Calculated properties

Within rigid-ion Morse (force field), tetragonal Ba<sub>2</sub>ZrTiO<sub>6</sub> (space group P4/mmm) (-4.5% biaxial strain in the (001) plane, other dimensions held) is found to have an E<sub>strained</sub> − E<sub>unstrained</sub> of 85.14 meV atom⁻¹ and a mean in-plane stress σ<sub>∥</sub> (positive = tensile) of -25.07 GPa. cubic Si<sub>7</sub>Ge (space group P-43m) (+2.4% biaxial strain in the (001) plane) was studied in r²SCAN, where its E<sub>strained</sub> − E<sub>unstrained</sub> equals 12.55 meV atom⁻¹ and its mean in-plane stress σ<sub>∥</sub> (positive = tensile) equals 4.010 GPa. Within SevenNet-l3i5 (machine-learned potential), Mg2CdCaSe4 (space group Cm) (+3% biaxial strain in the (001) plane) is found to have an E<sub>strained</sub> − E<sub>unstrained</sub> of 8.402 meV atom⁻¹ and a mean in-plane stress σ<sub>∥</sub> (positive = tensile) of 1.484 GPa. hexagonal ScGaO<sub>3</sub> (space group P6<sub>3</sub>/mmc) (-1% biaxial strain in the (0001) plane) was studied in PET-OMat-S (machine-learned potential), where its E<sub>strained</sub> − E<sub>unstrained</sub> equals 2.100 meV atom⁻¹ and its mean in-plane stress σ<sub>∥</sub> (positive = tensile) equals -3.028 GPa. Within PBE, monoclinic HfWO<sub>5</sub> (space group Pm) (+2% biaxial strain in the (100) plane) (remark: doubtful) is found to have an E<sub>strained</sub> − E<sub>unstrained</sub> of 6.738 meV atom⁻¹. cubic EuAu<sub>2</sub>Sn (space group Fm-3m) (+2.4% biaxial strain in the (110) plane) was studied in MACE-MPA-0 (machine-learned potential), where its E<sub>strained</sub> − E<sub>unstrained</sub> equals 4.876 meV atom⁻¹ and its mean in-plane stress σ<sub>∥</sub> (positive = tensile) equals 1.328 GPa. hexagonal InGaO3 (space group P63/mmc) (+1.5% uniaxial strain along [0001]) was studied in SevenNet-0 (machine-learned potential), where its E<sub>strained</sub> − E<sub>unstrained</sub> equals 1.455 meV atom⁻¹ and its applied uniaxial stress (σ > 0 for tension) equals 2.624 GPa. orthorhombic Si<sub>2</sub>GeO<sub>6</sub> (space group C222) (+2% biaxial strain in the (001) plane) was studied in rigid-ion Morse (force field), where its E<sub>strained</sub> − E<sub>unstrained</sub> equals 4.763 meV atom⁻¹ and its mean in-plane stress σ<sub>∥</sub> (positive = tensile) equals 2.546 GPa.